DFT results

compound	symmetry	system	theory	surface energy [J/m2]
monoclinic Zr2V3Si4	P2_1/c	(30-2) facet	r²SCAN	2.41
cubic lanthanum gallium garnet	Ia-3d	(100) facet	r²SCAN	1.29
triclinic Ca7NbSi2N9	P-1	(11-4) facet	r²SCAN	1.04
tetragonal NiZr3N3	P4/mmm	(001) facet, NM calculation	r²SCAN	1.49
NaTl-type LiZn	Fd-3m	(221) facet	r²SCAN	0.83
orthorhombic CsLu2Cu3Se5	Cmcm	(010) facet	r²SCAN	0.35
LiBa16Cu31O32	C2/m	(40-1) surface	r²SCAN	0.75
tetragonal tungsten disilicide	-	(101) facet	r2SCAN+rVV10	2.57
monoclinic ZrNb5C4	C2/m	(11-1) facet	LDA	2.91
monoclinic SrPt2As2	P2_1/c	(10-1) facet	r2SCAN+rVV10	0.93
monoclinic Tl3GdBr6	C2	(11-1) facet	r2SCAN+rVV10	0.20
Ba3GaN3	P63/m	(0001) surface	r²SCAN	0.43
tetragonal Ca4Hg3Sb	I4/mmm	(114) facet	r²SCAN	0.64
orthorhombic TaRhGe	Pnma	(012) facet	r²SCAN	2.18
tetragonal Nb2Mo	I4/mmm	(102) facet	r²SCAN	2.73
rhombohedral ZrTi2Ni9	R-3m	(10-11) facet, NM calculation	r²SCAN	2.54
orthorhombic NdPS	Pnma	(001) facet	r2SCAN+rVV10	0.70
DyHf4O2N4	Cmcm	(023) surface	r²SCAN	1.67
cubic Nb6RuZn	Pm-3	(321) facet	r²SCAN	2.63
HfMoAl6	P4/mmm	(113) surface	r²SCAN	1.75
Mg3Rh3Ga	Cmmm	(310) surface	LDA	1.68
orthorhombic V5GaC2	Immm	(015) facet	r²SCAN	2.82
rhombohedral Na2Pb3Br8	R-3m	(0001) facet	r2SCAN+rVV10	0.22
Hf2InC MAX phase	P63/mmc	(10-11) surface	PBEsol	2.17